crystal; case; theory; remark; result
gaseous BCl2(PH3)⁻; anion of: dichloro(phosphine)boron; ωB97M-V//ωB97X-D3(BJ); -; ground-state multiplicity 1
gaseous TeI; -; ωB97M-V//PBE0-D3(BJ); spin-orbit coupling is treated only roughly; spin multiplicity of the ground state 2
gaseous Ru(allyl)2; -; ωB97M-V//PBE0-D3(BJ); a ground state's spin is unsure; spin multiplicity of the ground state 1
gaseous V(OiPr)3; name: triisopropoxovanadium; ωB97M-V//ωB97X-D3(BJ); -; ground-state multiplicity 3